DFT results

Task: estimate the RPBE result for elemental ruthenium (No. 194) (isobaric, 4 GPa hydrostatic pressure).
Answer: lattice constant a 2.722 Å and lattice constant c 4.294 Å